{"compound": "Al3 As2 Ga2 P3", "space_group": "Cm", "method": "DFT-PBEsol", "remark": "doubtful", "electron band mass [m0]": 0.34}